Simulation summary

| compound | symmetry | system | method | result | measured |
|---|---|---|---|---|---|
| tetragonal Au1 Mg4 Pd5 | P4/mmm | - | r²SCAN | lattice parameter a 3.221 Å; c 15.23 Å; ρ 8.683 g/cm^3; average nearest-neighbour interatomic distance 2.717 Å; min. internuclear distance 2.678 Å | - |
| CdZn2Se3 | P3m1 | Sb substituting for Cd, 1 in 4 | GGA-PBEsol | lattice parameter a 4.057 Å; c 10.38 Å; ⟨d⟩ from the doped site to its 4 NNs 2.791 Å; relative change in mean atomic volume 1.696 % | - |
| orthorhombic Nb13 Pd3 | Amm2 | Mo atom occupying a Nb lattice site (site 5 of 7), 1/26 substitution | r²SCAN | lattice parameter a 6.602 Å; cell parameter along the b axis 9.252 Å; c 9.093 Å; ⟨d⟩ from the doped site to its 14 NNs 2.997 Å; relative change in mean atomic volume -0.406 % | - |
| Ag1 Rb1 S3 | - | film, in (001) orientation,, with a thickness of about 10 Å, orientation given in the ordered crystal's own axes | GGA-PBEsol | lattice parameter a 6.130 Å; cell parameter along the b axis 12.03 Å; average nearest-neighbour interatomic distance 2.387 Å; thickness d from the bottommost to the topmost atom 9.550 Å | - |
| L12 PdCu3 | Pm-3m | - | GGA-PBEsol | lattice parameter a 3.654 Å | a = 3.662 Å (α', ordered Cu3Au type) |
| monoclinic zirconium titanate | C2/m | - | r²SCAN | lattice parameter a 10.93 Å; cell parameter along the b axis 3.938 Å; c 7.739 Å; ρ 4.324 g/cm^3; average nearest-neighbour interatomic distance 1.954 Å; conventional unit cell angle β 110.4 ° | ZrTiO4 (orthorhombic, Pbcn): density = 5.15 g/cm³ (theoretical density from unit cell) |
| Na4MgSi2Se6 | C2 | P substituting for Si, 1 in 4 | r²SCAN | lattice parameter a 7.573 Å; cell parameter along the b axis 12.00 Å; c 7.065 Å; ⟨d⟩ from the doped site to its 4 NNs 2.364 Å; relative change in mean atomic volume 0.093 % | - |
| rhombohedral As1 Mg2 Ni3 | R-3m | Cu atom occupying a Ni lattice site, 1/12 substitution | r²SCAN | lattice parameter a 4.999 Å; c 11.26 Å; ⟨d⟩ from the doped site to its 12 NNs 2.659 Å; relative change in mean atomic volume 0.776 % | - |
| CaBe2N2 | I4/mcm | P substituting for N, 1 in 16 | r²SCAN | lattice parameter a 5.631 Å; c 6.946 Å; ⟨d⟩ from the doped site to its 3 NNs 1.953 Å; relative change in mean atomic volume 5.099 % | - |
| monoclinic Ga7 P2 Sb5 | Cm | - | r²SCAN | lattice parameter a 7.286 Å; cell parameter along the b axis 4.207 Å; c 24.17 Å | - |
| tetragonal Ga1 Pd2 Sb1 Ti2 | I-42d | - | GGA-PBEsol | lattice parameter a 6.028 Å; c 12.01 Å; ρ 7.608 g/cm^3; average nearest-neighbour interatomic distance 2.564 Å; min. internuclear distance 2.542 Å | - |
| hexagonal potassium nitride | P63/mcm | P atom occupying a N lattice site, 1/6 substitution | r²SCAN | lattice parameter a 7.576 Å; c 7.655 Å; ⟨d⟩ from the doped site to its 6 NNs 3.133 Å; relative change in mean atomic volume 1.783 % | - |
| trigonal antimony triiodide | - | Te atom occupying an I lattice site, 1/24 substitution | r²SCAN+D3(BJ) | lattice parameter a 7.438 Å; c 20.70 Å; ⟨d⟩ from the doped site to its 2 NNs 2.960 Å; relative change in mean atomic volume -0.823 % | - |
| tetragonal Cr2 Sn1 Te4 | I41/amd | - | r²SCAN | lattice parameter a 8.447 Å; c 11.95 Å | - |
| cubic titanium orthosilicate | F-43m | Al atom occupying a Ti lattice site, 1/4 substitution | r²SCAN | lattice parameter a 7.848 Å; ⟨d⟩ from the doped site to its 4 NNs 1.733 Å; relative change in mean atomic volume -1.873 % | - |
| Ag2 La3 Zn1 | - | film, in (110) orientation,, approx. thickness: 11 Å, orientation: {110} (parent cubic basis) | GGA-PBEsol | lattice parameter a 5.283 Å; cell parameter along the b axis 11.16 Å; average nearest-neighbour interatomic distance 3.095 Å; thickness d from the bottommost to the topmost atom 8.097 Å | - |